{"compound": "Cu3NbSe4", "space_group": "I-42m", "method": "r2SCAN+rVV10", "calculated density [g cm⁻³]": 5.80, "decomposition energy (negative if stable) [meV per atom]": 150, "cohesive energy [eV atom⁻¹]": 4.18}
{"compound": "Cs2PbGeBr6", "space_group": "P21/m", "method": "r2SCAN+rVV10", "calculated density [g cm⁻³]": 4.59, "cohesive energy [eV atom⁻¹]": 3.09}
{"compound": "KPtB", "space_group": "Cmce", "method": "DFT (r2SCAN)", "calculated density [g cm⁻³]": 6.25, "decomposition energy (negative if stable) [meV per atom]": 59, "cohesive energy [eV atom⁻¹]": 4.55, "density of states at the Fermi energy [per eV per atom]": 0.31}
{"compound": "Ti2W", "space_group": "P-3m1", "method": "DFT (r2SCAN)", "calculated density [g cm⁻³]": 9.50}